## F on O's site in amorphous In-Zn oxide (In:Zn = 5:1), charge +1, as a fluoride ion, with F bonded to Zn at 2.06 Å, In at 2.23 Å, In at 2.39 Å
r2SCAN meta-GGA results
remark: a learned potential made the glass
highest harmonic wavenumber of the defect with the host atoms frozen: 314 cm⁻¹
Bader charge on that F atom: -0.80 e

## a-InGaZnO (In:Ga:Zn = 1:2:1) with one O atom replaced by N, charge state -1, nitride ion, bond lengths N–Zn 1.88 Å and N–Ga 1.89, 1.90 and 2.09 Å
r2SCAN meta-GGA results
remark: a learned potential made the glass
highest harmonic wavenumber of the defect with the host atoms frozen: 701 cm⁻¹
Bader charge on that N atom: -1.59 e

## a-InGaZnO (In:Ga:Zn = 1:1:4) with one O atom replaced by F, charge -1, as a fluoride ion, with two electrons trapped near it, with F bonded to Zn at 2.02 Å, Zn at 2.05 Å, Zn at 2.31 Å, In at 2.32 Å
r2SCAN meta-GGA results
remark: a learned potential made the glass; in a larger cell the conduction band may take its electrons
highest harmonic wavenumber of the defect with the host atoms frozen: 356 cm⁻¹
Bader charge on that F atom: -0.81 e

## a-InGaZnO$_{4}$ with interstitial F, q = -1, fluoride, d(F–Zn) = 1.99 Å, 2.08 Å, 2.44 Å
r2SCAN meta-GGA results
remark: a learned potential made the glass
highest harmonic wavenumber of the defect with the host atoms frozen: 383 cm⁻¹
Bader charge on that F atom: -0.80 e

## one added water molecule (whole or as two hydroxyls) in amorphous In-Zn oxide (In:Zn = 1:2), charge 0, as two hydroxyls, with O bonded to In at 2.12 Å, In at 2.20 Å, and O bonded to Zn at 1.99 Å, In at 2.25 Å, In at 2.33 Å
r2SCAN meta-GGA results
remark: a learned potential made the glass
highest harmonic wavenumber of the defect with the host atoms frozen: 3384 cm⁻¹
mean Bader charge on those oxygen atoms: -1.27 e

## a-InGaZnO (In:Ga:Zn = 3:1:1) with one O atom replaced by F, charge +1, as a fluoride ion, with F bonded to Ga at 2.20 Å, In at 2.31 Å, In at 2.48 Å, In at 2.49 Å
r2SCAN meta-GGA results
remark: a learned potential made the glass
highest harmonic wavenumber of the defect with the host atoms frozen: 298 cm⁻¹
Bader charge on that F atom: -0.82 e

## one added water molecule (whole or as two hydroxyls) in amorphous In-Ga-Zn oxide (In:Ga:Zn = 2:1:1), charge 0, as two hydroxyls, with O bonded to In at 2.15 Å, In at 2.18 Å, In at 2.45 Å, and O bonded to Zn at 1.95 Å, In at 2.11 Å
r2SCAN meta-GGA results
remark: a learned potential made the glass
highest harmonic wavenumber of the defect with the host atoms frozen: 3699 cm⁻¹
mean Bader charge on those oxygen atoms: -1.27 e

## a-In$_{2}$O$_{3}$ with interstitial O, charge -2, as an oxide ion, with O bonded to In at 2.06 Å, In at 2.13 Å, In at 2.23 Å, In at 2.36 Å
r2SCAN meta-GGA results
remark: a learned potential made the glass
highest harmonic wavenumber of the defect with the host atoms frozen: 604 cm⁻¹
Bader charge on that O atom: -1.26 e

## F on O's site in amorphous In-Ga-Zn oxide (In:Ga:Zn = 3:1:2), charge -1, as a fluoride ion, with two electrons trapped near it, with F bonded to In at 2.20 Å, In at 2.34 Å
r2SCAN meta-GGA results
remark: a learned potential made the glass; the ion has left its site, so it's more like an interstitial near a neutral vacancy
highest harmonic wavenumber of the defect with the host atoms frozen: 348 cm⁻¹
Bader charge on that F atom: -0.82 e

## a-InGaZnO (In:Ga:Zn = 1:3:6) with one O atom replaced by F, Q = +1, fluoride ion, CN = 3, r(Ga–F) = 1.96 Å, r(Zn–F) = 2.21/2.30 Å
r2SCAN meta-GGA results
remark: a learned potential made the glass
highest harmonic wavenumber of the defect with the host atoms frozen: 358 cm⁻¹
Bader charge on that F atom: -0.80 e

## a-InGaZnO (In:Ga:Zn = 4:2:3) with one O atom replaced by F, charge -1, as a fluoride ion, with two electrons trapped near it, with F bonded to Ga at 1.86 Å, Zn at 2.11 Å, In at 2.63 Å
r2SCAN meta-GGA results
remark: a learned potential made the glass; in a larger cell the conduction band may take its electrons
highest harmonic wavenumber of the defect with the host atoms frozen: 465 cm⁻¹
Bader charge on that F atom: -0.80 e

## a-InGaZnO (In:Ga:Zn = 5:1:6) with one O atom replaced by F, charge -1, as a fluoride ion, with two electrons trapped near it, with F bonded to Zn at 1.99 Å, Zn at 2.04 Å, Zn at 2.11 Å, Zn at 2.41 Å
r2SCAN meta-GGA results
remark: a learned potential made the glass; in a larger cell the conduction band may take its electrons
highest harmonic wavenumber of the defect with the host atoms frozen: 373 cm⁻¹
Bader charge on that F atom: -0.80 e

## interstitial fluorine in amorphous indium gallium zinc oxide (In:Ga:Zn = 2:1:2), charge -1, as a fluoride ion, with F bonded to Zn at 1.91 Å, Zn at 2.21 Å, In at 2.40 Å
r2SCAN meta-GGA results
remark: a learned potential made the glass
highest harmonic wavenumber of the defect with the host atoms frozen: 403 cm⁻¹
Bader charge on that F atom: -0.78 e

## F_i defect in amorphous In-Ga oxide, cation ratio In:Ga = 1:2, charge: -1, species: fluoride, F neighbors: Ga 1.95 Å, In 2.13 Å
r2SCAN meta-GGA results
remark: a learned potential made the glass
highest harmonic wavenumber of the defect with the host atoms frozen: 436 cm⁻¹
Bader charge on that F atom: -0.79 e

## N on O's site in amorphous In-Ga oxide (In:Ga = 1:1), charge -1, as a nitride ion, with N bonded to Ga at 1.94 Å, Ga at 1.95 Å, Ga at 2.09 Å, In at 2.21 Å
r2SCAN meta-GGA results
remark: a learned potential made the glass
highest harmonic wavenumber of the defect with the host atoms frozen: 635 cm⁻¹
Bader charge on that N atom: -1.57 e

## interstitial F in amorphous In-Ga-Zn oxide (In:Ga:Zn = 2:3:1), charge -1, as a fluoride ion, with F bonded to In at 2.22 Å, In at 2.29 Å
r2SCAN meta-GGA results
remark: a learned potential made the glass
highest harmonic wavenumber of the defect with the host atoms frozen: 322 cm⁻¹
Bader charge on that F atom: -0.82 e